rutile tin dioxide, gold-on-tin substitution, charge -1, spin 1, about D2h symmetry, nucleus: Sn with 6 O at 2.02 to 2.08 Å, 3.73 Å from the atom with the most spin, mean of 4 alike / r2SCAN on HSE06 geometries (remark: the ground state is unsure; the isotropic part lacks core polarization) / a_iso(¹¹⁹Sn) -87.9 MHz / anisotropic part (A∥ − a)/2 of the ¹¹⁹Sn hyperfine interaction -3.35 MHz